First-principles data

Q: What does HSE06 give for PdTeSe (P21/m, monoclinic)?
A: The density of states within about 0.2 eV of the Fermi level is 0.363 states/eV per atom.

Task: estimate the HSE06 result for a neutral selenium-on-tellurium antisite (SeTe) in Ge4Se3Te (Pm, monoclinic) (32-atom cell, μi = μi(pure element)) (remark: doubtful: it includes the strain energy of another functional's geometry).
Answer: defect formation energy -0.4 eV

Task: estimate the PET-OMAD-S (machine-learned potential) result for BaMgBiH (P3m1, trigonal).
Answer: lowest optical phonon at the zone centre (negative if imaginary) 70.42 cm⁻¹

Q: What does HSE06 give for In4GaAl3N8 (Pm, monoclinic)?
A: The computed widest gap near the Fermi level is 2.128 eV and the computed gap between filled and empty levels is 2.128 eV.

Task: estimate the r2SCAN result for CdHfN2 (P3m1).
Answer: volume 14 Å³ per atom

Task: estimate the r2SCAN result for a neutral Ar interstitial in SrPd2In (P63/mmc) (32-atom cell).
Answer: density of states within about 0.4 eV of the Fermi level 0.426 states/eV per atom

Task: estimate the BEEF-vdW result for TaW2Mo (Pmmm, orthorhombic).
Answer: density of states within about 0.4 eV of the Fermi level 0.462 states/eV per atom

Task: estimate the HSE06 result for an indium dopant on a scandium site (InSc) (site 1 of 3) in Sc5Ti3N8 (R-3m, rhombohedral) (In doping level: 20%).
Answer: density of states within about 0.4 eV of the Fermi level 0.192 states/eV per atom

Task: estimate the r2SCAN+rVV10 result for PbBi2Te3Se (Pm).
Answer: energy of formation -0.4 eV per atom

Q: What does SevenNet-l3i5 (machine-learned potential) give for a lead dopant on an aluminum site (PbAl) in Ga3AlP3As (Pmm2, orthorhombic) (1 in every 4 substituted)?
A: The substitution energy is 1.8 eV.

Q: What does PBEsol give for the Ga6Sn (101) surface (P4/nbm, tetragonal) (slab thickness = 11.8 Å)?
A: The surface energy is 0.6 J/m².

Q: What does LAK give for a neutral Sc vacancy in rock-salt ScN (Fm-3m) (32-atom cell) (remark: doubtful: a missing or small moment may come from starting with too little spin, or none)?
A: The density of states within about 0.4 eV of the Fermi level is 0.254 states/eV per atom.

Task: estimate the PBEsol+D3(BJ) result for Au2C3S3 (P-1, triclinic) (remark: doubtful: it includes the strain energy of another functional's geometry).
Answer: energy of formation 0.2 eV per atom

Q: What does SevenNet-0 (machine-learned potential) give for a gallium dopant on an indium site (GaIn) (next to 3 Pd, 2 Pt and 6 Ti) in Ti2PtPdIn2 (P-6m2, hexagonal) (1 in every 12 substituted)?
A: The substitution energy is -0.6 eV.

Task: estimate the r2SCAN result for a zinc dopant on a nickel site (ZnNi) in MnNi2Al4 (R-3m, rhombohedral) (1 in every 8 substituted) (remark: doubtful: it includes the strain energy of another functional's geometry).
Answer: substitution energy 1.7 eV

Task: estimate the HSE06 result for Cs2AgAuCl2Br4 (I4/mmm, tetragonal).
Answer: volume 35 Å³ per atom

Task: estimate the DD-r2SCANH result for an aluminum dopant on a zinc site (AlZn) in Sr2ZnO2I2 (C2/m, monoclinic) (1 in every 6 substituted) (remark: doubtful).
Answer: computed widest gap near the Fermi level 2.629 eV

Task: estimate the PET-OMat-S (machine-learned potential) result for FeCo3B4 (Cm, monoclinic).
Answer: transverse speed of sound in a polycrystal 4.316 km/s and elastic Debye temperature 722.5 K

Task: estimate the PET-MAD-S 1.6 (machine-learned potential) result for Mo3WSb6 (Cm, monoclinic).
Answer: shear modulus (Hill average) 57.20 GPa, Young's modulus (Hill average) 142.2 GPa, highest zone-centre vibration of the computed cell 261.8 cm⁻¹, energy of mixing from Mo2Sb3 and W2Sb3 in the C2/m structure 0.003 meV/atom, Poisson's ratio (Hill average) 0.243 and longitudinal speed of sound in a polycrystal 4.247 km/s

Task: estimate the HSE06 result for a palladium dopant on a platinum site (PdPt) in Pt3In2 (P63/mmc, hexagonal) (1 in every 24 substituted) (remark: doubtful).
Answer: density of states within about 0.4 eV of the Fermi level 0.156 states/eV per atom

Q: What does PET-OMat-S (machine-learned potential) give for La5PAs4 (Immm)?
A: The energy of formation is -1.6 eV per atom.

Q: What does HSE06 give for a neutral gallium-on-indium antisite (GaIn) in InGaAs2 (P-4m2, tetragonal) (32-atom cell, μi = μi(pure element)) (remark: doubtful: it includes the strain energy of another functional's geometry)?
A: The defect formation energy is -0.2 eV.

Task: estimate the LDA result for neutral interstitial sulfur (S_i) in Hf4ZrS9Se (P3m1, trigonal) (45-atom cell, μi = μi(pure element)) (remark: doubtful: it includes the strain energy of another functional's geometry).
Answer: defect formation energy 0.6 eV

Q: What does PBEsol give for the neutral platinum vacancy (VPt) (7-fold site) in La3Rh2Pt7 (C2/m, monoclinic) (36-atom cell, μi = μi(pure element))?
A: The defect formation energy is 2.4 eV.